Relaxed structures from a DFT study of these cases:
- interstitial N in NiSi2 (Fm-3m)
- a neutral Ni vacancy in NiSi2 (Fm-3m)
- N trapped at a vacancy of Ni in NiSi2 (Fm-3m)
- a neutral Si vacancy in NiSi2 (Fm-3m)
- N trapped at a vacancy of Si in NiSi2 (Fm-3m)
- N migration by the interstitial mechanism in NiSi2 (Fm-3m)

They can include metastable forms, forms that only their symmetry keeps from distorting, and reference structures, such as a clean host or a free molecule. Many lattices were held, and may come from another functional. Learned potentials proposed many of the starting structures, and made any amorphous part.

A supercell (1 N, 64 Ni and 128 Si atoms), relaxed in r2SCAN:
193
Lattice="0 10.7692 10.7692 10.7692 0 10.7692 10.7692 10.7692 0" pbc="T T T"
Ni 2.939 2.939 0
Ni 5.455 5.455 -0.001
Ni 8.045 8.045 0
Ni 10.539 10.538 -0.001
Si 4.157 4.158 1.402
Si 6.745 6.745 1.378
Si 9.347 9.347 1.42
Si 1.611 1.612 1.49
Ni 5.417 2.712 2.723
Ni 2.712 5.418 2.723
Ni 8.076 5.382 2.716
Ni 5.383 8.077 2.716
Ni 13.445 10.777 2.688
Ni 10.777 13.446 2.69
Ni 10.736 8.019 2.752
Ni 8.02 10.737 2.751
Si 4.04 1.354 4.033
Si 1.354 4.042 4.034
Si 12.099 9.418 4.026
Si 9.418 12.1 4.026
Si 4.048 4.048 4.056
Si 6.745 4.043 4.072
Si 4.043 6.746 4.073
Si 6.729 6.729 4.059
Si 9.409 6.706 4.084
Si 6.706 9.409 4.085
Si 9.405 9.404 4.064
Si 12.104 12.104 4.064
Ni 2.696 2.696 5.386
Ni 8.087 2.689 5.403
Ni 5.388 5.388 5.408
Ni 10.767 5.369 5.412
Ni 2.688 8.088 5.404
Ni 8.065 8.065 5.418
Ni 5.368 10.768 5.412
Ni 10.761 10.761 5.388
Si 6.707 1.341 6.708
Si 4.038 4.038 6.741
Si 6.738 4.036 6.743
Si 1.34 6.708 6.709
Si 4.036 6.738 6.744
Si 12.117 6.742 6.721
Si 9.42 9.42 6.745
Si 12.115 9.42 6.728
Si 14.803 9.426 6.713
Si 6.742 12.117 6.722
Si 9.42 12.115 6.728
Si 12.115 12.115 6.731
Si 14.811 12.115 6.724
Si 9.426 14.803 6.713
Si 12.114 14.812 6.724
Si 9.427 4.027 6.756
Si 6.726 6.726 6.765
Si 9.422 6.72 6.751
Si 4.026 9.428 6.757
Si 6.719 9.422 6.751
Ni 5.391 2.687 8.079
Ni 2.687 5.391 8.079
Ni 8.08 5.374 8.099
Ni 5.374 8.081 8.1
Ni 10.773 8.073 8.083
Ni 8.073 10.773 8.084
Ni 13.466 10.77 8.07
Ni 10.769 13.466 8.071
Si 9.377 1.278 9.395
Si 6.734 4.028 9.434
Si 9.443 4.018 9.438
Si 12.17 4.092 9.418
Si 4.028 6.733 9.434
Si 6.728 6.728 9.43
Si 9.428 6.723 9.432
Si 12.132 6.742 9.421
Si 14.829 6.752 9.417
Si 1.278 9.378 9.396
Si 4.018 9.443 9.44
Si 6.723 9.428 9.432
Si 9.423 9.423 9.426
Si 12.121 9.427 9.424
Si 14.816 9.428 9.415
Si 17.491 9.408 9.413
Si 6.742 12.132 9.421
Si 9.427 12.121 9.424
Si 12.117 12.117 9.421
Si 14.813 12.114 9.425
Si 17.515 12.105 9.409
Si 4.091 12.17 9.42
Si 6.751 14.829 9.417
Si 9.428 14.816 9.415
Si 12.114 14.814 9.425
Si 14.808 14.808 9.421
Si 9.407 17.491 9.413
Si 12.104 17.515 9.409
N 11.84 1.081 10.771
Ni 10.792 5.384 10.77
Ni 8.076 8.075 10.771
Ni 13.478 8.083 10.77
Ni 5.385 10.792 10.77
Ni 10.771 10.771 10.771
Ni 16.17 10.767 10.768
Ni 18.85 13.446 10.768
Ni 8.082 13.478 10.77
Ni 13.462 13.463 10.768
Ni 10.767 16.17 10.769
Ni 16.151 16.15 10.769
Ni 13.445 18.849 10.769
Si 9.443 4.017 12.1
Si 12.17 4.091 12.122
Si 6.728 6.728 12.109
Si 9.428 6.722 12.108
Si 12.132 6.743 12.119
Si 14.829 6.751 12.122
Si 4.017 9.443 12.1
Si 6.723 9.428 12.108
Si 9.423 9.423 12.115
Si 12.12 9.426 12.117
Si 14.817 9.429 12.124
Si 17.491 9.408 12.123
Si 6.743 12.132 12.119
Si 9.426 12.12 12.117
Si 12.118 12.118 12.118
Si 14.813 12.113 12.112
Si 17.516 12.104 12.127
Si 20.148 12.051 12.141
Si 4.091 12.17 12.121
Si 6.75 14.829 12.122
Si 9.428 14.817 12.124
Si 12.113 14.813 12.112
Si 14.808 14.808 12.117
Si 17.502 14.797 12.103
Si 9.407 17.491 12.124
Si 12.103 17.515 12.128
Si 14.797 17.502 12.104
Si 12.047 20.146 12.142
Ni 8.08 5.373 13.439
Ni 5.373 8.08 13.439
Ni 10.773 8.073 13.457
Ni 8.073 10.773 13.458
Ni 13.467 10.77 13.468
Ni 10.77 13.467 13.468
Ni 16.16 13.455 13.457
Ni 13.455 16.16 13.457
Si 9.422 6.719 14.788
Si 12.118 6.742 14.819
Si 6.719 9.422 14.788
Si 9.42 9.42 14.794
Si 12.115 9.42 14.811
Si 14.804 9.426 14.824
Si 6.741 12.118 14.818
Si 9.42 12.115 14.811
Si 12.114 12.114 14.807
Si 14.812 12.115 14.814
Si 17.477 12.109 14.829
Si 9.426 14.804 14.824
Si 12.114 14.812 14.814
Si 14.807 14.807 14.795
Si 17.507 14.805 14.794
Si 20.196 14.795 14.782
Si 12.109 17.477 14.828
Si 14.805 17.507 14.794
Si 17.495 17.495 14.773
Si 14.795 20.196 14.782
Ni 10.767 5.368 16.126
Ni 8.065 8.065 16.12
Ni 5.367 10.767 16.125
Ni 18.855 13.457 16.135
Ni 16.157 16.157 16.129
Ni 13.457 18.855 16.135
Ni 10.761 10.761 16.152
Ni 13.465 13.464 16.152
Si 9.405 9.405 17.473
Si 12.099 9.418 17.513
Si 9.417 12.1 17.512
Si 12.104 12.105 17.476
Si 14.81 12.123 17.504
Si 12.123 14.811 17.503
Si 14.818 14.818 17.483
Si 17.514 14.811 17.466
Si 14.812 17.514 17.465
Si 17.499 17.499 17.479
Si 20.178 17.474 17.454
Si 17.473 20.178 17.453
Ni 10.777 13.446 18.85
Ni 16.186 13.479 18.817
Ni 13.48 16.187 18.817
Ni 18.845 16.151 18.821
Ni 16.151 18.846 18.821
Ni 21.505 18.788 18.785
Ni 18.788 21.506 18.784
Ni 13.445 10.779 18.852
Si 12.378 12.382 20.053
Si 14.926 14.927 20.137
Si 20.115 20.116 20.116
Si 17.514 17.514 20.16

A supercell (1 N, 64 Ni and 128 Si atoms), relaxed in r2SCAN:
193
Lattice="0 10.7692 10.7692 10.7692 0 10.7692 10.7692 10.7692 0" pbc="T T T"
Ni 5.364 5.38 0.017
Si 1.679 1.057 1.082
Si 4.012 4.011 1.341
Si 6.715 6.725 1.353
Si 9.41 9.431 1.363
N 1.427 2.206 2.34
Ni 2.654 5.346 2.744
Ni 8.067 5.378 2.691
Ni 5.35 8.045 2.699
Si 4.035 1.323 4.029
Si 4.056 4.036 4.045
Si 6.719 4.03 4.033
Si 6.737 6.735 4.039
Si 9.425 6.726 4.033
Si 6.706 9.397 4.04
Si 9.439 9.442 4.025
Si 12.152 9.426 4.002
Si 12.251 12.181 3.952
Si 4.02 6.705 4.051
Si 9.36 12.116 4.061
Si 1.213 4.149 4.159
Ni 10.829 10.822 5.303
Ni 2.663 2.742 5.372
Ni 8.068 2.688 5.379
Ni 5.408 5.395 5.392
Ni 2.689 8.071 5.393
Ni 8.101 8.089 5.374
Ni 5.386 10.764 5.388
Ni 16.15 10.774 5.394
Si 6.725 1.349 6.733
Si 6.739 4.04 6.731
Si 9.426 4.033 6.723
Si 4.029 4.055 6.713
Si 4.046 6.729 6.73
Si 6.758 6.733 6.725
Si 9.436 6.733 6.724
Si 12.128 6.726 6.721
Si 4.045 9.41 6.727
Si 6.748 9.421 6.72
Si 9.472 9.441 6.687
Si 12.126 9.447 6.695
Si 14.803 9.423 6.732
Si 6.735 12.104 6.73
Si 9.444 12.129 6.69
Si 12.12 12.137 6.721
Si 14.783 12.13 6.708
Si 12.092 14.845 6.748
Si 1.336 6.778 6.781
Si 9.388 14.828 6.768
Ni 5.359 2.699 8.048
Ni 8.123 10.765 8.039
Ni 2.692 5.392 8.076
Ni 8.1 5.381 8.078
Ni 5.406 8.07 8.067
Ni 10.791 8.085 8.051
Ni 16.14 8.081 8.089
Ni 2.698 10.754 8.067
Ni 13.462 10.773 8.072
Ni 18.836 10.778 8.094
Ni 5.413 13.458 8.056
Ni 10.761 13.471 8.071
Si 9.412 1.359 9.437
Si 6.712 4.045 9.391
Si 9.436 4.033 9.432
Si 12.135 4.014 9.43
Si 4.049 6.727 9.407
Si 6.75 6.723 9.415
Si 9.467 6.719 9.411
Si 12.121 6.718 9.425
Si 14.797 6.725 9.429
Si 1.346 9.435 9.44
Si 4.055 9.409 9.408
Si 6.789 9.399 9.387
Si 9.447 9.415 9.406
Si 12.125 9.419 9.419
Si 14.794 9.425 9.43
Si 17.49 9.426 9.432
Si 4.112 12.077 9.364
Si 6.768 12.106 9.389
Si 9.433 12.114 9.418
Si 12.114 12.118 9.412
Si 14.805 12.117 9.416
Si 17.468 12.124 9.408
Si 6.717 14.806 9.437
Si 9.416 14.812 9.431
Si 12.112 14.814 9.425
Si 14.806 14.812 9.416
Si 9.409 17.515 9.445
Si 12.111 17.503 9.425
Ni 2.787 13.427 10.638
Ni 8.023 2.708 10.728
Ni 5.457 10.729 10.723
Ni 5.39 5.389 10.758
Ni 10.807 5.353 10.775
Ni 2.703 8.063 10.754
Ni 8.119 8.051 10.755
Ni 13.459 8.068 10.776
Ni 18.829 8.085 10.786
Ni 10.777 10.765 10.766
Ni 16.148 10.772 10.772
Ni 21.522 10.796 10.806
Ni 8.075 13.456 10.766
Ni 13.462 13.464 10.763
Ni 10.764 16.158 10.771
Si 9.363 4.085 12.075
Si 6.748 6.725 12.093
Si 9.442 6.7 12.119
Si 12.117 6.697 12.13
Si 14.768 6.697 12.136
Si 4.142 9.339 12.068
Si 6.771 9.39 12.102
Si 9.437 9.415 12.112
Si 12.111 9.406 12.119
Si 14.801 9.415 12.117
Si 17.465 9.407 12.127
Si 4.133 12.059 12.065
Si 6.75 12.101 12.107
Si 9.43 12.109 12.111
Si 12.12 12.112 12.113
Si 14.804 12.114 12.116
Si 17.504 12.113 12.109
Si 20.122 12.152 12.144
Si 6.72 14.799 12.115
Si 9.42 14.805 12.116
Si 12.116 14.806 12.114
Si 14.816 14.805 12.107
Si 17.497 14.819 12.114
Si 9.412 17.503 12.12
Si 12.122 17.488 12.112
Si 14.825 17.493 12.111
Si 12.126 20.139 12.121
Si 12.185 3.877 12.253
Ni 2.848 10.595 13.426
Ni 5.438 8.036 13.456
Ni 10.764 8.062 13.472
Ni 18.792 10.735 13.474
Ni 8.079 10.758 13.458
Ni 13.459 10.761 13.464
Ni 5.377 13.443 13.454
Ni 10.77 13.458 13.46
Ni 16.163 13.46 13.459
Ni 13.474 16.154 13.457
Ni 18.81 16.188 13.471
Ni 10.768 18.838 13.458
Ni 21.226 13.638 13.578
Si 12.092 6.736 14.844
Si 9.391 6.76 14.827
Si 6.729 9.425 14.81
Si 9.419 9.422 14.816
Si 12.111 9.421 14.813
Si 14.802 9.416 14.813
Si 6.728 12.107 14.803
Si 9.422 12.112 14.807
Si 12.114 12.111 14.808
Si 14.812 12.109 14.805
Si 17.497 12.117 14.82
Si 9.423 14.804 14.805
Si 12.121 14.806 14.806
Si 14.81 14.806 14.809
Si 17.481 14.819 14.815
Si 12.121 17.5 14.805
Si 14.82 17.499 14.802
Si 17.5 17.505 14.83
Si 14.876 20.129 14.822
Si 20.091 14.922 14.923
Ni 10.773 16.15 16.149
Ni 13.472 18.839 16.149
Ni 10.763 10.765 16.161
Ni 13.468 13.457 16.155
Ni 18.802 13.481 16.192
Ni 16.146 16.164 16.166
Ni 18.822 18.871 16.178
Ni 21.474 16.26 16.264
Si 9.413 9.437 17.52
Si 12.108 9.42 17.508
Si 9.411 12.114 17.505
Si 12.119 12.11 17.491
Si 14.816 12.112 17.498
Si 12.116 14.805 17.505
Si 14.812 14.803 17.503
Si 17.488 14.827 17.518
Si 14.8 17.505 17.508
Si 17.485 17.509 17.516
Si 17.485 20.208 17.522
Si 20.148 17.562 17.571
Ni 10.763 13.454 18.839
Ni 13.466 16.151 18.837
Ni 18.817 16.171 18.881
Ni 21.524 18.886 18.894
Si 12.11 12.117 20.147
Si 14.839 14.814 20.154
Si 17.476 17.51 20.22
Si 20.176 20.22 20.23

A supercell (1 N, 63 Ni and 128 Si atoms), relaxed in r2SCAN:
192
Lattice="0 10.7692 10.7692 10.7692 0 10.7692 10.7692 10.7692 0" pbc="T T T"
Ni 2.594 2.569 0.045
Ni 8.186 8.161 0.044
N 11.155 10.398 1.219
Si 4.003 3.987 1.339
Si 6.774 6.758 1.339
Si 1.204 1.189 1.416
Si 9.589 9.578 1.397
Si 1.325 4.01 3.993
Si 4.036 4.033 4.022
Si 6.729 4.04 4.021
Si 4.041 6.727 4.008
Si 6.737 6.733 4.02
Si 6.76 9.444 3.989
Si 9.442 9.422 3.993
Si 12.118 12.097 3.999
Si 4.09 1.343 4.085
Si 9.426 6.684 4.079
Si 12.161 9.378 4.114
Si 9.412 12.126 4.059
Ni 2.676 2.689 5.354
Ni 8.068 2.701 5.374
Ni 10.771 5.339 5.442
Ni 5.384 5.387 5.361
Ni 8.082 8.096 5.35
Ni 10.777 10.76 5.371
Ni 16.205 10.767 5.449
Si 4.023 4.044 6.698
Si 6.722 4.048 6.713
Si 1.343 6.711 6.685
Si 4.038 6.732 6.708
Si 6.727 6.749 6.696
Si 9.42 6.742 6.717
Si 4.055 9.425 6.684
Si 6.738 9.428 6.706
Si 9.428 9.419 6.715
Si 12.122 9.417 6.744
Si 6.723 12.119 6.733
Si 9.423 12.115 6.714
Si 12.118 12.11 6.716
Si 14.799 12.118 6.721
Si 9.418 14.813 6.735
Si 12.11 14.8 6.709
Si 6.76 1.359 6.761
Si 9.408 4.014 6.756
Si 12.125 6.698 6.769
Si 14.841 9.413 6.771
Ni 5.359 2.707 8.048
Ni 2.687 5.387 8.047
Ni 8.062 5.415 8.046
Ni 5.384 8.085 8.046
Ni 8.118 0.029 8.113
Ni 10.739 2.66 8.102
Ni 13.461 5.35 8.126
Ni 10.769 8.073 8.075
Ni 16.187 8.075 8.127
Ni 8.081 10.769 8.061
Ni 13.465 10.769 8.076
Ni 5.37 13.449 8.1
Ni 10.768 13.456 8.064
Ni 8.084 16.163 8.102
Si 9.394 4.049 9.403
Si 12.093 3.993 9.448
Si 6.667 4.105 9.377
Si 6.716 6.749 9.405
Si 9.414 6.73 9.416
Si 12.112 6.723 9.435
Si 14.818 6.718 9.447
Si 4.005 6.767 9.393
Si 4.04 9.43 9.402
Si 6.726 9.424 9.404
Si 9.423 9.425 9.416
Si 12.118 9.421 9.426
Si 14.815 9.427 9.436
Si 1.293 9.471 9.382
Si 4.018 12.093 9.433
Si 6.733 12.109 9.423
Si 9.426 12.111 9.419
Si 12.115 12.117 9.418
Si 14.809 12.124 9.415
Si 17.49 12.143 9.406
Si 6.731 14.802 9.432
Si 9.429 14.805 9.425
Si 12.115 14.812 9.403
Si 14.793 14.824 9.406
Si 9.441 17.515 9.436
Si 12.109 17.497 9.403
Si 17.545 9.443 9.451
Si 9.478 1.297 9.584
Ni 7.949 2.822 10.727
Ni 5.333 5.44 10.749
Ni 2.657 8.113 10.743
Ni 10.752 5.388 10.768
Ni 8.069 8.081 10.759
Ni 13.46 8.077 10.771
Ni 5.402 10.758 10.769
Ni 10.77 10.768 10.77
Ni 16.15 10.786 10.769
Ni 8.084 13.453 10.767
Ni 13.46 13.471 10.758
Ni 5.39 16.136 10.788
Ni 10.781 16.136 10.769
Si 20.041 12.267 12.029
Si 12.088 4.021 12.113
Si 9.368 4.073 12.1
Si 6.714 6.744 12.107
Si 9.41 6.739 12.112
Si 12.111 6.721 12.109
Si 14.81 6.726 12.116
Si 4.07 9.424 12.112
Si 6.741 9.421 12.126
Si 9.421 9.423 12.115
Si 12.116 9.421 12.117
Si 14.817 9.426 12.108
Si 17.517 9.447 12.113
Si 4.027 12.076 12.138
Si 6.732 12.11 12.118
Si 9.423 12.114 12.122
Si 12.117 12.118 12.113
Si 14.799 12.128 12.111
Si 17.467 12.17 12.098
Si 6.74 14.797 12.125
Si 9.427 14.806 12.117
Si 12.118 14.796 12.125
Si 14.797 14.826 12.106
Si 17.431 14.878 12.116
Si 9.46 17.51 12.136
Si 12.114 17.471 12.111
Si 14.783 17.525 12.114
Si 12.333 19.979 12.39
Ni 13.456 5.374 13.448
Ni 16.162 8.081 13.448
Ni 18.87 10.825 13.412
Ni 21.483 13.439 13.416
Ni 10.764 8.071 13.459
Ni 8.081 10.767 13.475
Ni 13.466 10.772 13.457
Ni 5.387 13.45 13.461
Ni 10.771 13.456 13.474
Ni 16.135 13.482 13.465
Ni 8.089 16.149 13.46
Ni 13.466 16.151 13.471
Ni 18.825 16.173 13.467
Ni 16.157 18.842 13.472
Ni 10.805 18.725 13.564
Ni 13.589 21.503 13.571
Si 9.414 6.734 14.81
Si 12.113 6.718 14.793
Si 6.735 9.424 14.825
Si 9.428 9.418 14.817
Si 12.116 9.421 14.8
Si 14.818 9.423 14.792
Si 6.731 12.11 14.818
Si 9.427 12.111 14.823
Si 12.12 12.108 14.816
Si 14.803 12.125 14.808
Si 17.511 12.137 14.787
Si 9.428 14.807 14.816
Si 12.113 14.805 14.822
Si 14.804 14.812 14.829
Si 17.489 14.818 14.816
Si 20.168 14.796 14.79
Si 14.816 17.492 14.824
Si 17.494 17.502 14.83
Si 12.143 17.438 14.892
Si 14.874 20.164 14.898
Ni 13.464 8.072 16.128
Ni 16.182 10.777 16.115
Ni 21.528 16.124 16.118
Ni 10.779 10.758 16.157
Ni 13.451 13.463 16.166
Ni 18.827 13.478 16.172
Ni 16.154 16.152 16.183
Ni 13.497 18.811 16.221
Ni 18.843 18.854 16.168
Si 9.424 9.425 17.517
Si 12.13 9.403 17.497
Si 9.42 12.117 17.493
Si 12.11 12.115 17.515
Si 14.826 12.115 17.479
Si 12.112 14.775 17.547
Si 14.803 14.798 17.52
Si 17.493 14.81 17.534
Si 17.508 17.502 17.522
Si 20.188 17.477 17.481
Si 14.83 17.476 17.566
Si 17.536 20.195 17.554
Ni 10.766 8.031 18.788
Ni 13.5 10.767 18.786
Si 12.047 12.009 20.2
Si 14.778 14.754 20.244
Si 17.543 17.521 20.246
Si 20.297 20.25 20.213

A supercell (1 N, 64 Ni and 127 Si atoms), relaxed in r2SCAN:
192
Lattice="0 10.7692 10.7692 10.7692 0 10.7692 10.7692 10.7692 0" pbc="T T T"
Si 4.034 4.024 1.344
Si 6.706 6.712 1.34
Si 9.367 9.394 1.312
Ni 5.434 2.749 2.701
Ni 2.697 5.368 2.697
Ni 8.029 5.354 2.692
Ni 10.604 7.925 2.684
Ni 5.381 8.065 2.693
Ni 8.078 10.752 2.692
N 12.085 10.324 2.763
Si 12.07 11.935 3.705
Si 1.356 3.984 4.041
Si 4.036 4.037 4.047
Si 4.031 6.72 4.043
Si 6.715 6.72 4.048
Si 6.721 9.412 4.039
Si 9.369 9.393 4.049
Si 9.434 12.108 4.024
Si 4.11 1.453 4.134
Si 6.729 4.046 4.066
Si 9.34 6.665 4.065
Si 11.867 9.249 4.13
Ni 5.445 0.022 5.443
Ni 8.084 2.703 5.404
Ni 0.003 5.387 5.391
Ni 5.381 5.392 5.408
Ni 10.761 5.378 5.387
Ni 2.696 8.068 5.393
Ni 8.049 8.065 5.415
Ni 5.388 10.762 5.387
Ni 10.76 10.774 5.408
Ni 2.73 2.77 5.467
Si 6.73 4.043 6.747
Si 9.431 4.038 6.75
Si 1.344 6.727 6.736
Si 9.421 6.726 6.74
Si 12.114 6.741 6.707
Si 4.036 9.422 6.743
Si 9.419 9.421 6.733
Si 12.124 9.441 6.732
Si 14.808 9.432 6.7
Si 6.741 12.112 6.72
Si 9.434 12.123 6.716
Si 12.129 12.128 6.676
Si 14.812 12.131 6.741
Si 9.43 14.802 6.717
Si 6.745 1.367 6.757
Si 4.041 4.085 6.79
Si 4.035 6.738 6.757
Si 6.715 6.733 6.765
Si 6.72 9.422 6.751
Si 12.123 14.834 6.753
Ni 10.772 2.691 8.084
Ni 8.08 5.383 8.092
Ni 5.368 8.084 8.113
Ni 10.777 8.076 8.069
Ni 2.697 10.764 8.083
Ni 8.096 10.772 8.057
Ni 13.47 10.764 8.069
Ni 18.83 10.771 8.069
Ni 10.769 13.464 8.071
Ni 16.16 13.475 8.099
Ni 13.455 16.204 8.136
Si 9.407 1.355 9.414
Si 9.438 4.027 9.437
Si 12.13 4.028 9.424
Si 6.731 4.051 9.444
Si 6.734 6.735 9.435
Si 9.441 6.726 9.426
Si 12.118 6.719 9.413
Si 14.801 6.722 9.404
Si 6.765 9.424 9.407
Si 9.43 9.423 9.412
Si 12.12 9.419 9.422
Si 14.809 9.418 9.416
Si 17.484 9.417 9.402
Si 1.328 9.452 9.416
Si 4.045 12.12 9.418
Si 6.757 12.126 9.385
Si 9.427 12.118 9.413
Si 12.119 12.117 9.399
Si 14.811 12.114 9.423
Si 17.508 12.119 9.431
Si 6.725 14.806 9.411
Si 9.425 14.807 9.41
Si 12.108 14.813 9.425
Si 14.808 14.825 9.438
Si 9.414 17.495 9.409
Si 4.012 6.781 9.483
Si 4.028 9.447 9.463
Si 12.11 17.548 9.466
Ni 5.46 10.784 10.707
Ni 8.076 2.701 10.771
Ni 5.378 5.407 10.782
Ni 10.781 5.377 10.763
Ni 8.094 8.074 10.766
Ni 13.464 8.059 10.764
Ni 10.77 10.77 10.762
Ni 16.163 10.764 10.768
Ni 8.074 13.468 10.758
Ni 13.462 13.461 10.765
Ni 10.757 16.156 10.761
Ni 13.421 18.929 10.856
Si 4.08 12.183 12.048
Si 11.873 20.209 12.045
Si 12.131 3.922 12.112
Si 9.459 4.009 12.113
Si 6.768 6.714 12.116
Si 9.44 6.715 12.11
Si 12.122 6.687 12.116
Si 14.801 6.713 12.115
Si 6.737 9.424 12.1
Si 9.425 9.422 12.119
Si 12.118 9.41 12.11
Si 14.806 9.415 12.111
Si 17.494 9.412 12.113
Si 4.124 9.466 12.116
Si 6.713 12.135 12.111
Si 9.412 12.114 12.109
Si 12.113 12.115 12.113
Si 14.815 12.112 12.113
Si 17.542 12.11 12.113
Si 20.295 12.103 12.101
Si 6.723 14.813 12.095
Si 9.408 14.81 12.114
Si 12.107 14.81 12.108
Si 14.811 14.812 12.114
Si 17.51 14.811 12.115
Si 9.339 17.441 12.082
Si 12.083 17.517 12.134
Si 14.801 17.532 12.131
Ni 8.107 5.364 13.456
Ni 5.455 8.035 13.457
Ni 10.777 8.064 13.461
Ni 8.06 10.773 13.462
Ni 13.46 10.764 13.461
Ni 3.135 10.896 13.524
Ni 10.756 13.463 13.46
Ni 16.166 13.457 13.456
Ni 21.505 13.488 13.496
Ni 13.457 16.153 13.454
Si 9.433 6.718 14.808
Si 12.123 6.705 14.811
Si 6.731 9.425 14.821
Si 9.423 9.422 14.805
Si 12.115 9.414 14.816
Si 14.804 9.415 14.812
Si 6.733 12.135 14.819
Si 9.416 12.115 14.815
Si 12.11 12.111 14.813
Si 14.811 12.11 14.806
Si 17.511 12.107 14.803
Si 9.408 14.807 14.808
Si 12.11 14.799 14.808
Si 14.807 14.806 14.799
Si 17.516 14.804 14.798
Si 20.209 14.797 14.818
Si 12.086 17.474 14.778
Si 14.815 17.51 14.787
Si 17.535 17.476 14.8
Si 14.908 20.183 14.84
Ni 16.155 16.158 16.135
Ni 13.44 18.864 16.102
Ni 8.081 8.073 16.154
Ni 10.766 10.769 16.167
Ni 13.461 13.454 16.156
Ni 18.842 13.46 16.152
Si 9.417 9.423 17.507
Si 12.116 9.42 17.507
Si 9.425 12.116 17.516
Si 12.117 12.113 17.542
Si 14.806 12.108 17.503
Si 12.109 14.8 17.5
Si 14.812 14.811 17.487
Si 17.499 14.808 17.479
Si 14.792 17.512 17.458
Si 17.5 17.496 17.487
Si 20.195 17.491 17.492
Si 17.514 20.188 17.508
Ni 16.166 13.462 18.82
Ni 18.842 16.147 18.831
Ni 13.458 16.169 18.806
Ni 16.136 18.84 18.815
Ni 21.533 18.831 18.832
Si 14.819 14.829 20.145
Si 20.135 20.151 20.148
Si 17.471 17.485 20.161
Si 12.11 12.108 20.312
Ni 21.412 21.473 21.42
Ni 13.533 13.52 21.462
Ni 16.146 16.151 21.521
Ni 18.793 18.812 21.507
